{"compound": "clean In2O3(111) (bixbyite, space group Ia-3)", "system": "surface In atom (bonded to 5 O, and to S of the adsorbate; 0.8 Å below the adsorbate-free surface's top heavy atom; one of 2 alike) beside reacted EtSH (split into C2H5S (on In) and H (on O)), adsorbed at an areal density of 0.56/nm²", "method": "HSE06 ΔSCF on r²SCAN+rVV10 geometries", "remark": "its lab check passed, but had no case like this; other products may be lower", "EB(In 3d5/2) − EB(substrate In 3d5/2) [eV]": 0.02}
{"compound": "(101) surface of α-cristobalite SiO2 bearing 2.4 trimethylsiloxy and 2.4 OH groups per square nanometer", "system": "In atom (bonded to 3 C, and to O of the surface) of intact adsorbed InMe3, adsorbed at an areal density of 0.61/nm²", "method": "HSE06 ΔSCF on r²SCAN+rVV10 geometries", "remark": "not checked against measurements; one of several forms of this termination", "ΔBE(In 3d5/2) vs. In bonded to 3 C in InMe3(g) [eV]": -1.82}